Computed values

When the (110) surface of BaSrPdAg (space group F-43m) (10.8 Å film) is calculated with DFT-LDA (remark: doubtful), the density of electronic states g(E) within roughly 0.2 eV on either side of the Fermi level is 0.664 states/eV per atom. We ran r2SCAN+SOC on the (100) surface of BaGa4 (space group I4/mmm) (9.1 Å film) (remark: doubtful) and found that its density of electronic states g(E) within roughly 0.2 eV on either side of the Fermi level is 0.534 states/eV per atom.